Calculated properties

gas-phase dissociation InMe(dmp) → In(dmp) + CH3, dmp: 3-dimethylaminopropyl
functional: PBE0-D3(BJ)//ωB97X-D3(BJ)
remark: not checked against measurements
bond dissociation energy at 0 K: 1.26 eV

the gas-phase dissociation Mo(C2Me2)(CO)4 → Mo(C2Me2)(CO)3 + CO, C2Me2: 2-butyne
functional: B2GP-PLYP-D3(BJ)//ωB97X-D3(BJ)
remark: not checked against measurements
bond dissociation energy at 0 K: 1.77 eV

the gas-phase dissociation Rh(acac)(C4H6) → Rh(C4H6) + acac, acac: acetylacetonato, ligand: butadiene
functional: r2SCAN-D4//ωB97X-D3(BJ)
remark: not checked against measurements
bond dissociation energy at 0 K: 4.55 eV

gas-phase dissociation SiHMe2 → SiHMe + CH3
functional: PBE0-D3(BJ)//ωB97X-D3(BJ)
remark: not checked against measurements
bond dissociation energy at 0 K: 2.89 eV

gas-phase CH4 fragmenting into CH3 and atomic hydrogen
functional: CCSD(T)//ωB97X-D3(BJ)
remark: not checked against measurements
bond dissociation energy at 0 K: 4.44 eV

gas-phase dissociation SiF(OMe)3 → Si(OMe)3 + F
functional: B2GP-PLYP-D3(BJ)//ωB97X-D3(BJ)
remark: not checked against measurements
bond dissociation energy at 0 K: 7.01 eV

the gas-phase dissociation ZrEtCl2 → ZrEtCl + Cl
functional: B2GP-PLYP-D3(BJ)//ωB97X-D3(BJ)
remark: not checked against measurements; a ground state's spin is unsure
bond dissociation energy at 0 K: 5.42 eV

the gas-phase dissociation B2Cl4 → BCl2 + BCl2, parent molecule: diboron tetrachloride
functional: r2SCAN-D4//ωB97X-D3(BJ)
remark: not checked against measurements
bond dissociation energy at 0 K: 3.94 eV

gas-phase dissociation InF3(OMe2) → InF2(OMe2) + F
functional: r2SCAN-D4//ωB97X-D3(BJ)
remark: not checked against measurements
bond dissociation energy at 0 K: 4.64 eV

gas-phase dissociation SiMe3Br → SiMe3 + Br
functional: r2SCAN-D4//ωB97X-D3(BJ)
remark: not checked against measurements
bond dissociation energy at 0 K: 4.25 eV

the gas-phase dissociation NbFCl3 → NbCl3 + F
functional: ωB97M-V//ωB97X-D3(BJ)
remark: not checked against measurements
bond dissociation energy at 0 K: 5.55 eV

C2F5CN → C2F5 + CN (gas phase), parent molecule: pentafluoropropionitrile
functional: CCSD(T)//ωB97X-D3(BJ)
remark: not checked against measurements
bond dissociation energy at 0 K: 4.73 eV

reaction NS(g) → N(g) + S(g)
functional: PBE0-D3(BJ)//ωB97X-D3(BJ)
remark: not checked against measurements
bond dissociation energy at 0 K: 4.81 eV

the gas-phase dissociation (SiMeCl2)2 → SiMeCl2 + SiMeCl2, parent molecule: 1,1,2,2-tetrachloro-1,2-dimethyldisilane
functional: PBE0-D3(BJ)//ωB97X-D3(BJ)
remark: not checked against measurements
bond dissociation energy at 0 K: 3.26 eV

gas-phase dissociation InMe(OiPr) → InMe + OiPr
functional: B2GP-PLYP-D3(BJ)//ωB97X-D3(BJ)
remark: not checked against measurements
bond dissociation energy at 0 K: 1.96 eV

gas-phase dissociation WO2(NMe2) → WO(NMe2) + O
functional: B2GP-PLYP-D3(BJ)//ωB97X-D3(BJ)
remark: not checked against measurements
bond dissociation energy at 0 K: 7.73 eV

gas-phase CH2Cl fragmenting into CH2 and atomic chlorine
functional: r2SCAN-D4//ωB97X-D3(BJ)
remark: not checked against measurements
bond dissociation energy at 0 K: 4.04 eV

gas-phase dissociation SiH2(NHMe2) → SiH2 + HNMe2
functional: r2SCAN-D4//ωB97X-D3(BJ)
remark: not checked against measurements
bond dissociation energy at 0 K: 1.53 eV

gas-phase dissociation RuCpMe(CO)2 → RuCpMe(CO) + CO
functional: PBE0-D3(BJ)//ωB97X-D3(BJ)
remark: not checked against measurements
bond dissociation energy at 0 K: 2.27 eV

gas-phase dissociation Zn(iPr) → Zn + iPr
functional: PBE0-D3(BJ)//ωB97X-D3(BJ)
remark: not checked against measurements
bond dissociation energy at 0 K: 0.31 eV

gas-phase YH2(NH2) fragmenting into YH(NH2) and atomic hydrogen
functional: PBE0-D3(BJ)//ωB97X-D3(BJ)
remark: not checked against measurements
bond dissociation energy at 0 K: 2.91 eV

gas-phase SOF fragmenting into SO and atomic fluorine
functional: CCSD(T)//ωB97X-D3(BJ)
remark: not checked against measurements
bond dissociation energy at 0 K: 3.60 eV

gas-phase dissociation Sn(NMe2)3 → Sn(NMe2)2 + NMe2
functional: PBE0-D3(BJ)//ωB97X-D3(BJ)
remark: not checked against measurements
bond dissociation energy at 0 K: 0.81 eV

gas-phase dissociation C6H5Br → Ph + Br, parent molecule: bromobenzene
functional: ωB97M-V//ωB97X-D3(BJ)
remark: not checked against measurements
bond dissociation energy at 0 K: 3.47 eV

gas-phase dissociation TeH(iPr) → TeH + iPr
functional: ωB97M-V//ωB97X-D3(BJ)
remark: not checked against measurements
bond dissociation energy at 0 K: 2.00 eV

gas-phase GaHBr fragmenting into GaBr and atomic hydrogen
functional: B2GP-PLYP-D3(BJ)//ωB97X-D3(BJ)
remark: not checked against measurements
bond dissociation energy at 0 K: 0.92 eV

gas-phase dissociation MeOH → OCH3 + H, parent molecule: methanol
functional: r2SCAN-D4//ωB97X-D3(BJ)
remark: not checked against measurements
bond dissociation energy at 0 K: 4.15 eV

gas-phase CHI2 fragmenting into CI2 and atomic hydrogen
functional: ωB97M-V//ωB97X-D3(BJ)
remark: not checked against measurements
bond dissociation energy at 0 K: 3.93 eV

gas-phase dissociation Zr(OtBu)4 → Zr(OtBu)3 + OtBu
functional: r2SCAN-D4//ωB97X-D3(BJ)
remark: not checked against measurements
bond dissociation energy at 0 K: 4.79 eV

gas-phase dissociation LaCl2(NMe2) → LaCl2 + NMe2
functional: ωB97M-V//ωB97X-D3(BJ)
remark: not checked against measurements
bond dissociation energy at 0 K: 3.78 eV

gas-phase MoO2I2 fragmenting into MoO2I and atomic iodine
functional: PBE0-D3(BJ)//ωB97X-D3(BJ)
remark: not checked against measurements
bond dissociation energy at 0 K: 2.93 eV

gas-phase dissociation MeNO2 → NO2 + CH3, parent molecule: nitromethane
functional: r2SCAN-D4//ωB97X-D3(BJ)
remark: not checked against measurements
bond dissociation energy at 0 K: 2.24 eV